FePdNi2 (space group P4/mmm) by DFT-LDA -> density of states within about 0.4 eV of the Fermi level 0.970 states/eV per atom, spin polarisation near the Fermi level -58.51 %, largest spin moment on one atom 2.877 μB
WTiSi₂O₈ (space group Pmm2), 2 + 2 superlattice by DFT (PBEsol) -> density of states within about 0.4 eV of the Fermi level 0.326 states/eV per atom, spin polarisation near the Fermi level 19.87 %, largest spin moment on one atom 0.306 μB